Computed values

Y3PdAg2 (space group P4/mmm) by HSE => density of states within about 0.2 eV of the Fermi level 0.645 states/eV per atom
Rh-Ag-Cu compound RhAgCu₄ (space group F4̄3m) by HISS => density of states within about 0.2 eV of the Fermi level 0.256 states/eV per atom, shear modulus (Hill average) 54.58 GPa, Young's modulus (Hill average) 144.8 GPa, elastic constant C11 195.5 GPa, elastic constant C12 111.1 GPa, elastic constant C44 64.81 GPa